First-principles data

Calculations on the recoil ejection of N from the surface of initially bare Cu(111), then modified (added N: 9.1 per nm²) (kick along the outward normal to the N atom, which has 3 N-Cu bonds to the surface and is outermost, 0.66 nm² cell at 0 K, one trajectory after a recoil of 5.748 eV) with r2SCAN molecular dynamics yield an outward normal displacement of N at t = 6.23 fs of 0.54 angstrom, an outward normal displacement of N at t = 13.92 fs of 1.06 angstrom, an outward normal displacement of N at t = 24.81 fs of 1.58 angstrom, an outward normal displacement of N at t = 37.88 fs of 2.00 angstrom, an outward normal displacement of N at t = 60.34 fs of 2.50 angstrom and an outward normal displacement of N at t = 88.41 fs of 3.00 angstrom.